DD-PBE0 on HSE06 geometries run on orthorhombic HfO₂ (Pca2₁), yttrium-on-hafnium substitution adjacent to a tantalum-on-hafnium substitution, charge -1, spin 1/2, about C1 symmetry, nucleus: O with 1 Ta at 2.05 Å and 2 Hf at 2.12 to 2.15 Å, 2.05 Å from the atom with the most spin (remark: the electron may be partly the host's own) finished: isotropic part of the ¹⁷O hyperfine tensor = 3.53 MHz, ¹⁷O dipolar hyperfine coupling T (A∥ = a_iso + 2T) = -4.19 MHz, ¹⁷O quadrupolar coupling constant C_Q = 2.65 MHz, ∫(ρ↑ − ρ↓) dV over the atom's Voronoi cell = 0.043 electrons
r²SCAN on HSE06 geometries run on alpha-Al₂O₃ (R3̄c), manganese-on-aluminum substitution, charge +1, spin 3/2, about C3 symmetry, nucleus: O with 3 Al at 1.88 to 2.02 Å and 1 Mn at 1.92 Å, 1.92 Å from the atom with the most spin, mean of 3 alike (remark: in a test radical the isotropic part was over 25% off the all-electron value) finished: isotropic part of the ¹⁷O hyperfine tensor = -0.84 MHz, ¹⁷O dipolar hyperfine coupling T (A∥ = a_iso + 2T) = 2.14 MHz